First-principles data

Formula; Symmetry; Functional; Result
Rb2NiVS4; Fddd; r2SCAN+rVV10; "electron effective mass along the a axis 3.8 m₀; electron effective mass m_e* along the b direction 12 m₀"
C10H10O5Pb; P-1; HSE06; "computed min. direct gap 4.81 eV; computed SOC-corrected band gap 4.65 eV; computed direct gap E_g,dir with spin-orbit coupling included 4.79 eV"